Experiment gives SnO2 (phase not stated) a band gap of 3.5 eV (before swift heavy ion irradiation). HSE06 predicts that SnO2 [I-42d] has a calculated band-gap energy of 4.01 eV. PET-OMAD-S (machine-learned potential) predicts that HfZrO4 [Pban] (-1% biaxial strain in the (100) plane) has a V/N of 10.8 Å³/atom. PBE predicts that ordered Hg0.5Zn0.5Se [P3m1] ((10-10)-plane biaxial strain: -0.8%) has a calculated band-gap energy of 0.00 eV. Experiment gives AlN (2H, P63mc) at ambient pressure a band gap of 6.2 eV (direct). PBEsol gives aluminum nitride (at p = 9 GPa) a calculated band-gap energy of 4.30 eV. r2SCAN gives zinc-blende SiGe [F-43m] a V/N of 21.3 Å³/atom. PBE gives PbSiC2 [R3m] ((0001)-plane biaxial strain: -1%) an electron effective mass of 0.26 m₀. PBEsol predicts that ZrTiCo2As2 [P-4m2] has a calculated band-gap energy of 1.11 eV. MACE-MPA-0+D3(BJ) (machine-learned potential) predicts that sulvanite Cu3NbSe4 [P-43m] has a V/N of 21.9 Å³/atom. LDA gives La2NF2Br [P-6m2] a ρ_calc of 5.709 g/cm3, a mean NN distance of 2.493 angstrom, a cell length a of 4.128 angstrom, a c-axis lattice parameter of 16.16 angstrom and an average La-site bond length (first coordination sphere) of 2.408 angstrom. PBEsol predicts that In6O [R-3m] has a V/N of 30.4 Å³/atom. rVV10 gives SnZnS2 [Pm] an E_form of -0.61 eV atom⁻¹. MACE-MPA-0 (machine-learned potential) gives NaAlHf2O6 [P4/mmm] an E_form of -2.55 eV atom⁻¹.